Computed values

Crystal	Space group	Case	Functional	Remark	Result
In4Al3P7	R3m	-	r2SCAN	-	a-axis lattice constant 4.043 Å; c 69.57 Å
A15 Cr3Ge	-	-	HSE06	-	density of states within about 0.4 eV of the Fermi energy 0.528 states/eV per atom
CdZnGeO4	I212121	-	BLYP+U	doubtful: it relaxed to a cell whose proportions differ from the given one's by over 8%	computed width of the largest electronic gap close to E_F 1.430 eV; computed energy separation between the highest filled and lowest empty states 1.430 eV
Sc4GeSe3	I4/mmm	neutral Se vacancy (site 1 of 2), 32-atom cell	vdW-DF-C09	-	density of states within about 0.4 eV of the Fermi energy 0.447 states/eV per atom
RhNi4	I4/m	-	optB88-vdW	-	density of states within about 0.2 eV of the Fermi energy 1.504 states/eV per atom; degree of spin polarisation around E_F -44.84 %; largest single-site spin moment (m_max) 0.636 μ_B
TiV2Ge2	P4/mbm	-	MS-PBEl	doubtful: it includes the strain energy of another functional's geometry	formation energy from the elements -0.47 eV per atom
(100)-oriented SrO3 surface	#41	11.7 Å thick film	r²SCAN+D3(BJ)	-	ionization potential 4.30 eV
(10-11)-oriented La4Zn2In surface	#166	8.9 Å thick film	BEEF-vdW	-	work function φ 3.06 eV
(11-20)-oriented PbSnTe2 surface	#160	8.8 Å thick film	PBEsol	-	electron affinity 3.89 eV
Mn12Ge5	#155	neutral Ge vacancy (V_Ge) (11-fold site), 34-site supercell, μ_Mn at the Mn-rich limit	PBEsol	doubtful	formation enthalpy 2.19 eV
Co2Sn3	#194	-	PBEsol	without LO-TO splitting	highest optical phonon frequency at Γ 218 1/cm
(101)-oriented Ti5Sb3 surface	#140	7.2 Å thick film	PBEsol	-	density of states within about 0.2 eV of the Fermi energy 1.122 states/eV per atom
VRh2	-	(100) film, about 10 Å thick	AM05	-	density of states within about 0.2 eV of the Fermi energy 1.042 states/eV per atom
(010)-oriented Cs2PdBi2 surface	#63	7.6 Å thick film	r²SCAN+D3(BJ)	-	specific surface energy 0.23 J/m²
ZrTi2N3	#164	Pb-for-Zr substitution (Pb_Zr), 1/8 substitution	rVV10	-	density of states within about 0.4 eV of the Fermi energy 0.405 states/eV per atom
Pd3AgCuAu3In4	#156	-	PBEsol	-	density of states within about 0.4 eV of the Fermi energy 0.322 states/eV per atom
Ru2CoNiAl4	#65	-	PBEsol	-	density of states within about 0.4 eV of the Fermi energy 0.379 states/eV per atom; energy of mixing ΔE_mix (reference states: RuCoAl2 and RuNiAl2, both in space group P4/mmm) -9.110 meV/atom
Ca3InO	#194	-	r2SCAN	-	formation energy from the elements -1.55 eV per atom
Sc4IrPd3	P4/mmm	neutral Sc vacancy (next to 8 Pd and 6 Sc), 32-atom cell	HSE06	-	density of states within about 0.4 eV of the Fermi energy 0.438 states/eV per atom
SnGa2O4	#40	neutral Sn vacancy (V_Sn), relative to the pure elements, supercell of 42 atoms	PBEsol	-	formation enthalpy 3.63 eV
Cs2MnCl6	Fm-3m	neutral Mn interstitial, 36-atom cell	DSH	doubtful	computed width of the largest electronic gap close to E_F 3.155 eV
WIrRh	P21/m	(010) surface, 6.5 Å film	mBEEF	-	work function φ 5.09 eV
Pb6SnSSe6	#8	-	r²SCAN+rVV10	-	computed width of the largest electronic gap close to E_F 0.437 eV; computed energy separation between the highest filled and lowest empty states 0.437 eV
Mg3La3AuIn2	#157	neutral In vacancy (V_In), cell size N_atoms = 27	r2SCAN	-	density of states within about 0.4 eV of the Fermi energy 0.767 states/eV per atom